{"formula": "Sn3AsTe2", "sg": "P-3m1, no. 164", "xc": "GGA-PBEsol", "shear modulus μ [GPa]": 21, "Young modulus [GPa]": 55}
{"formula": "Zr3Lu2O9", "sg": "P-1, no. 2", "xc": "r²SCAN", "calculated E_gap [eV]": 4.1}
{"formula": "Au", "sg": "I-43d", "xc": "r²SCAN", "net magnetization [μB/atom]": 0.0}
{"formula": "BiCa8Li2Na2Sb3O4", "sg": "Pmmm, no. 47", "case": "(1 1 0) surface", "xc": "r2SCAN+rVV10", "valence band maximum below the vacuum level [eV]": 2.3}
{"formula": "AlSbSe3", "sg": "Cmc21, no. 36", "xc": "r²SCAN", "electronic dielectric permittivity ε_el (r2SCAN meta-GGA)": 8.75}
{"formula": "Zr3N4 (trizirconium tetranitride)", "sg": "Pnma, no. 62", "xc": "HSE", "remark": "without LO-TO splitting", "highest Γ-point phonon frequency [cm^-1]": 796}
{"formula": "BiSr5S2F9", "sg": "P4mm, no. 99", "xc": "r2SCAN+rVV10", "net magnetization [μB/atom]": 0.0}
{"formula": "Cu11Y6O24", "sg": "P-1, no. 2", "xc": "Boltzmann equation in r2SCAN+U", "remark": "without scattering by spins", "lattice thermal conductivity anisotropy κ_max/κ_min at room temperature (r2SCAN+U, BTE)": 1.38, "lowest directional κ_L at room temperature (r2SCAN+U, phonon BTE) [W/(m K)]": 9.78, "r2SCAN+U direction-averaged lattice thermal conductivity κ_L at room temperature [W/(m K)]": 11.65}
{"formula": "ZrBiYPbO6", "sg": "P-1, no. 2", "xc": "HSE", "calculated E_gap [eV]": 3.2}
{"formula": "K2SiS4", "sg": "P-1", "xc": "r²SCAN", "ΔE_f [eV per atom]": -1.1}
{"formula": "VMg3O4", "sg": "Pm-3m, no. 221", "case": "start: r²SCAN", "xc": "spin-polarised G0W0 from r2SCAN (with PBEsol+U's spin-orbit coupling added)", "r2SCAN+G0W0 band gap with SOC [eV]": 2.96, "energy separation between spin-up and spin-down conduction band minima from single-shot GW on r2SCAN with SOC [eV]": 0.00, "E(lowest empty d) − E_CBM (G₀W₀/r²SCAN + SOC) [eV]": 1.85}
{"formula": "LiGa3SnP4", "sg": "R3m", "case": "(11-23) surface", "xc": "r2SCAN+rVV10", "surface energy σ [J/m2]": 1.0}